{"compound": "a 6-atom Ni cluster on bare rutile TiO2(110)", "system": "unreacted with the surface", "method": "r2SCAN+rVV10", "remark": "this method missed its lab check; depends on the slab's thickness", "energy of the heaped or upright form relative to the flat-lying form [eV]": -0.46}